First-principles data

crystal, symmetry, functional, shear modulus G [GPa], Young's modulus (Y) [GPa]
CaCoPt4AuSn, P4/mmm, r2SCAN, 42, 115